First-principles data

Ru2Co3Al5 (space group No. 123), neutral Co vacancy (14-fold site), 40-atom simulation cell, with respect to the elemental phases / GGA-PBEsol / defect formation energy 1.47 eV
Zr2TiRuN4 (space group No. 11), neutral Zr vacancy (site 2 of 2), 32-atom simulation cell, with respect to the elemental phases / HSE (remark: doubtful: it includes the strain energy of another functional's geometry) / defect formation energy 3.73 eV
Sr3Cr2O8 (space group No. 5), (1 0 0) slab, film 4.3 angstroms in thickness / GGA-PBEsol / γ_surf 0.80 J/m^2
TaMo3 (space group No. 225), (1 1 0) slab, film 8.9 angstroms in thickness / HSE / calculated bandgap energy 0.00 eV
MoRh3Al2 (space group No. 123), (1 1 0) slab, film 4.0 angstroms in thickness / vdW-DF-cx (remark: doubtful: it includes the strain energy of another functional's geometry) / γ_surf 2.72 J/m^2
Nb8Au (space group No. 139), (1 1 0) slab, film 20.5 angstroms in thickness / r²SCAN / average nearest-neighbor distance ⟨d_NN⟩ 2.808 angstrom / slab thickness between the outermost nuclei 18.33 angstrom / minimum distance between any two atoms 2.753 angstrom
Tl2ZnF4 (space group No. 139), (1 0 0) slab, film 4.1 angstroms in thickness / r2SCAN+SOC / EA 2.26 eV
Mg4La2RhAg (space group Amm2), neutral Ag interstitial, 32-atom cell / HSE (remark: doubtful: a label or description may not fit the structure that was computed) / D(E) averaged from about 0.4 eV below to about 0.4 eV above E_F 0.467 states/eV per atom
Ni7PdAu6Al2 (space group C2) / GGA-PBEsol / volume 13.5 Å3/atom
Nb2V3Rh (space group No. 194) / r²SCAN / formation energy -0.25 eV per atom
In5AsSb4 (space group Cm), neutral Sb vacancy (site 1 of 2), 30-atom cell, from the pure elements / GGA-PBEsol / defect formation energy 2.20 eV
Mg2ZnO3 (space group No. 129), (1 0 0) slab, film 9.0 angstroms in thickness / GGA-PBEsol / γ_surf 2.06 J/m^2
B3Si (space group No. 74) / WC (remark: doubtful: it includes the strain energy of another functional's geometry) / formation energy -0.04 eV per atom
MgLa2Al7 (space group P-4m2) / r²SCAN / cell length a 4.385 angstrom / lattice constant c 11.35 angstrom
Hf2S (space group Cmcm) / GGA-PBEsol / volume 18.8 Å3/atom
Nb3W3PtAl (space group No. 146) / BEEF-vdW / D(E) averaged from about 0.4 eV below to about 0.4 eV above E_F 1.062 states/eV per atom / excess enthalpy over a mechanical mixture of Pm-3 W6PtAl and Pm-3 Nb6PtAl 32.00 meV/atom
FeIr3Ag2Rh10 (space group No. 99), intermediate defect pair / GGA-PBEsol / D(E) averaged from about 0.4 eV below to about 0.4 eV above E_F 1.276 states/eV per atom / spin polarization near the Fermi level -4.00 % / maximum local spin moment 3.090 μB / E_int of the pair (< 0 for attraction) 0.428 eV
MoCo3Si5 (space group No. 119), substitutional Ir impurity at the Co site (next to 8 Si), 1 in every 12 substituted / DFT-LDA (remark: doubtful: it includes the strain energy of another functional's geometry) / substitution energy E_sub 0.23 eV
Co3Ag (space group No. 59) / r²SCAN / cell length a 4.162 angstrom / lattice parameter b 5.203 angstrom / lattice constant c 4.649 angstrom / theoretical density 9.392 g/cm³ / average nearest-neighbor distance ⟨d_NN⟩ 2.459 angstrom / average distance between Ag and its 12 nearest neighbours 2.652 angstrom
YbNi2Sn (space group No. 221) / TPSS / D(E) averaged from about 0.4 eV below to about 0.4 eV above E_F 0.627 states/eV per atom
TaW4N5 (space group No. 187), neutral Ta vacancy, 40-site supercell / vdW-DF-cx / D(E) averaged from about 0.4 eV below to about 0.4 eV above E_F 0.418 states/eV per atom
CuBiO2 (space group Immm), P substituting for O, 1 in 16 / r²SCAN / cell length a 4.033 angstrom / lattice parameter b 6.013 angstrom / lattice constant c 11.30 angstrom / mean distance between the dopant and the closest atom 2.080 angstrom / volumetric strain based on volume per atom 3.917 %
Pt8Ag (space group No. 139), neutral Pt vacancy (next to 2 Ag and 8 Pt), 27-atom host supercell, Pt-rich regime / r2SCAN+D3(BJ) (remark: doubtful: it includes the strain energy of another functional's geometry) / defect formation energy 1.20 eV
MnI4 (space group P-1), Fe substituting for Mn, 1 in 6 / HSE (remark: doubtful) / calculated gap between the highest occupied and lowest unoccupied levels 0.110 eV